Simulation summary

r²SCAN predicts that ScZr3C4 [I4/mmm] has a volume of 13.0 Å³ per atom. r²SCAN predicts that Rb₅Ti₈O₁₈ [#6] has a bulk modulus B of 87 GPa. RPBE gives Pt₃Al(111) surface [#221] (remark: on (111), O next to Al, H to Pt) a DFT-RPBE H₂O dissociation barrier starting from the gas-phase molecule of 0.27 eV, an activation barrier Ea for H₂O(ads) dissociation calculated with the RPBE functional of 0.49 eV, an ETS for H₂O dissociation in RPBE of 0.27 eV and a final-state energy EFS for H₂O dissociation (adjacent fragments, RPBE) of -0.16 eV. the study of a defect (r²SCAN+rVV10, against HSE06's band edges) gives interstitial H in InAlTe2 [P63mc] a defect formation energy for a midgap Fermi level, minimized over the allowed atomic chemical potentials of 0.94 eV.